Benchmark for rock-salt HfC (Fm-3m)

Cohesive energy. Calculations give 8.06 eV/atom with PBE, 8.07 eV/atom with r²SCAN, 7.77 eV/atom with the RPA on formation and cohesion (on r2SCAN's orbitals), 7.77 eV/atom with RPA, on the r2SCAN structure and 8.32 eV/atom with r2SCAN+rVV10. Measurements give 380 kcal/mol, or 8.24 eV per atom, 1510 kJ/mol, or 7.825 eV per atom (B1), 8.225 eV per atom (NaCl type) and 7.985 eV per atom (NaCl-type).